Calculated properties

PBEsol gives HfNbTi$_{2}$O$_{8}$ (#35) ([100] axis strained uniaxially by +1%) a length of lattice vector a of 6.685 angstrom, a unit-cell parameter b of 6.695 angstrom, a cell length c of 6.057 angstrom, a density of 6.066 g/cm³, an average nearest-neighbor distance of 1.980 angstrom and a d$_{min}$(O–first shell) of 1.938 angstrom.
r2SCAN gives hexagonal Laves phase ZrOs$_{2}$ ((0001) biaxial strain, ε = +1.2%) a length of lattice vector a of 5.262 angstrom, a cell length c of 8.481 angstrom, a density of 15.41 g/cm³, an average nearest-neighbor distance of 2.721 angstrom, a d$_{min}$(Zr–first shell) of 3.054 angstrom and a maximum first-shell Zr–neighbour separation r$_{max}$ of 3.240 angstrom. As measured, unstrained ZrOs2 (C14, P63/mmc) has a = 5.219, c = 8.538 Å.